compound	space group	system	method	result	measured
Y4GeSi3	Pmm2	-	r²SCAN	average volume per atom 22.0 Å^3/atom	-
Nb2C	P-3m1	-	r²SCAN	formation energy per atom -0.58 eV/atom	Nb2C (Co2N type): formation enthalpy = -44.5 kcal/mol (298 K)
CuNbO3F	P-1	-	r2SCAN+U	shear modulus G 51 GPa; Young's modulus E 132 GPa	-
(001) Bi2ScS4Br surface	Pnma	-	r2SCAN+rVV10	surface formation energy 0.18 J/m²	-
CaHgO2	R-3m	temperature: 300, mass of: Hg, mass: 112.4	Boltzmann equation in r2SCAN, with Hg's mass set to 112.4	Tr(κph)/3 at room temperature from the phonon Boltzmann equation at the r2SCAN level, with one atomic species assigned a different mass 18.12 W/m-K; largest principal value of the r2SCAN BTE lattice thermal conductivity tensor at room temperature with the mass of one element artificially altered 23.20 W/m-K; κ_lat along the lowest-conductivity axis (T = 300 K, BTE, r²SCAN, mass of one atomic species changed) 15.58 W/m-K; lattice thermal conductivity anisotropy κ_max/κ_min at room temperature with one element's mass changed (BTE, r2SCAN) 1.49; direction-averaged κL at room temperature without isotope scattering (r2SCAN phonon BTE, modified atomic mass for one element) 18.35 W/m-K; average frequency-normalised phonon broadening at room temperature from Boltzmann transport in r2SCAN with a modified mass for one element 2.04 %	-
BeCdGe2P4	I-4	-	perturbation theory (r2SCAN)	high-frequency dielectric constant used as input to AMSET 10.4	-
β-ZnP2	P21/c	-	DD-r2SCANH with spin-orbit coupling	DD-r²SCANH Eg(min. direct) − Eg(fundamental) 0.00 eV	-
Co2RuAl	Fm-3m	-	r²SCAN	theoretical density 8.26 g/cc; energy relative to competing phases 112 meV/atom; atomisation energy per atom 5.08 eV/atom; electronic DOS g(EF) 0.27 per eV per atom	-